Simulation summary

## TiTeSe4O12 (P-1)
MACE-MPA-0 (machine-learned potential) results
remark: doubtful: the cell and its end members may not have kept one structure
energy of mixing from TeSe2O6 and TiSe2O6 in the P21/c structure: -1.377 meV/atom